Computed values

Within HSE06, a Si dangling bond (backed by two O and one Si) with added NH2 near the interface of SiO2 on Si(110) (1.4 Å into the amorphous SiO2 from interface 1) (remark: one site in one model) is found to have a M_tot (spin) for charge state 0 of 0.00 μB.

Within HSE06, Ge_2Si≡Ge• near SiO2 on relaxed Si0.25Ge0.75(001) (0.5 Å into the Si0.25Ge0.75 from interface 2) (remark: one site in one model) is found to have a M_tot (spin) for charge state +1 of 0.00 μB, a shortest bond length of the Ge atom, to Ge, charge state +1 of 2.428 Å and an IAO charge of the Ge atom, charge state +1 of 0.17 e.

substrate-free 1L 2H-WSe2 with one K adatom was studied in HSE06 (remark: a carrier spreads over the cell; such sites, shapes and spins missed their lab check), where its total spin magnetization for charge state 0 equals 1 μB, its nearest-neighbor K–Se distance in charge state 0 equals 3.23 Å, its vertical distance of K above the outermost atomic plane, charge 0 equals 2.58 Å and its Bader charge of the K atom in charge state 0 equals 0.89 e.

Within HSE06, W replacing Ga, plus added F, near the interface of an amorphous Al2O3 layer on amorphous InGaZnO4 (0.5 Å into the amorphous InGaZnO4 from interface 1) (remark: one site in one model) is found to have a M_tot (spin) for charge state +1 of 1 μB and a highest Hirshfeld atomic spin density, on W, q = +1 of 0.74 μB.

Within HSE06, interstitial H near the interfaces of SiO2 on 4H-SiC(0001) and (000-1) (1.1 Å into the amorphous SiO2 from interface 2, the C face, (000-1), of 4H-SiC against SiO2, bonded to 1 O at charge +1, bonded to 1 O at charge -1) (remark: one site in one model; the H stays a proton, with its electrons on the stack's own atoms; its depth differs with its charge) is found to have a M_tot (spin) for charge state -1 of 0.00 μB, a shortest interatomic distance from the H atom to a bonded neighbour, O, charge state -1 of 0.960 Å and an IAO charge of the H atom, charge state -1 of 0.40 e.

Within HSE06, a complex of one oxygen vacancy and added NH near the boundary between an amorphous SiO2 film and the underlying amorphous InGaZnO4 (atomistic model 2) (2.3 Å into the amorphous InGaZnO4 from interface 1) (remark: one site in one model; the passivant doesn't stay bonded at the defect) is found to have a M_tot (spin) for charge state +4 of 0.00 μB.

Within HSE06, substitutional defect Zn_Ga in an unsupported GaSe sheet one monolayer thick (remark: such sites, shapes and spins missed their lab check) is found to have a total spin magnetization for charge state +1 of 0.0 μB, a nearest-neighbor Zn–Se distance in charge state +1 of 2.37 Å, a Bader charge of the Zn atom in charge state +1 of 0.79 e, a total spin magnetization for charge state 0 of 1 μB, a nearest-neighbor Zn–Se distance in charge state 0 of 2.43 Å and a Bader charge of the Zn atom in charge state 0 of 0.65 e.

a Si dangling bond (backed by two N and one O) with added OH near the interface of Si2N2O on Si(001) (3.5 Å into the amorphous Si2N2O from interface 1) was studied in HSE06 (remark: one site in one model), where its M_tot (spin) for charge state 0 equals 0.00 μB.